Fe6CoPtNi4 in Amm2, No. 38 by PBEsol+DMFT => highest long-lived on-site d-electron moment in the paramagnetic (PM) phase 2.195 μ_B, max. instantaneous d moment 2.570 μ_B
Ni2Au2In5Bi in P3m1 by PBEsol+DMFT => highest long-lived on-site d-electron moment in the paramagnetic (PM) phase 0.040 μ_B, max. instantaneous d moment 0.945 μ_B, ratio of the quasiparticle effective mass to the band mass 1.117
Ba3Nb2TiO9 in P-3m1, No. 164 by PBEsol+DMFT => highest long-lived on-site d-electron moment in the paramagnetic (PM) phase 0.194 μ_B, max. instantaneous d moment 1.457 μ_B, ratio of the quasiparticle effective mass to the band mass 1.251
Fe3Cd in Pm-3n by PBEsol+DMFT => highest long-lived on-site d-electron moment in the paramagnetic (PM) phase 2.248 μ_B, max. instantaneous d moment 2.570 μ_B
Fe2Rh8Zn2SnPb3 in I4/mmm, No. 139 by PBEsol+DMFT => highest long-lived on-site d-electron moment in the paramagnetic (PM) phase 2.876 μ_B, max. instantaneous d moment 2.993 μ_B
La2NiGa10 in I4/mmm, No. 139, (100) in-plane biaxial strain of +1% by PBEsol+DMFT => highest long-lived on-site d-electron moment in the paramagnetic (PM) phase 0.044 μ_B, max. instantaneous d moment 0.985 μ_B, ratio of the quasiparticle effective mass to the band mass 1.042
CaCu2O3 in Pmmn by PBEsol+DMFT => highest long-lived on-site d-electron moment in the paramagnetic (PM) phase 0.820 μ_B, max. instantaneous d moment 0.929 μ_B
BaSrCaFeO6 in P42/mmc by PBEsol+DMFT => highest long-lived on-site d-electron moment in the paramagnetic (PM) phase 2.643 μ_B, max. instantaneous d moment 2.948 μ_B
Pt7Ni in Fm-3m, No. 225, -3% strain applied along the [111] axis by PBEsol+DMFT => highest long-lived on-site d-electron moment in the paramagnetic (PM) phase 0.753 μ_B, max. instantaneous d moment 1.059 μ_B, ratio of the quasiparticle effective mass to the band mass 1.279
Fe5RuPd4 in Cmmm, No. 65, (100) in-plane biaxial strain of -3% by PBEsol+DMFT => highest long-lived on-site d-electron moment in the paramagnetic (PM) phase 2.630 μ_B, max. instantaneous d moment 2.822 μ_B
RuAg2Cu3 in P3m1, No. 156 by PBEsol+DMFT => highest long-lived on-site d-electron moment in the paramagnetic (PM) phase 0.473 μ_B, max. instantaneous d moment 1.600 μ_B, ratio of the quasiparticle effective mass to the band mass 1.344
Ba5Mn5O13 in P4/m, No. 83, constrained to the Sr5Mn5O13 lattice by PBEsol+DMFT => highest long-lived on-site d-electron moment in the paramagnetic (PM) phase 3.791 μ_B, max. instantaneous d moment 3.898 μ_B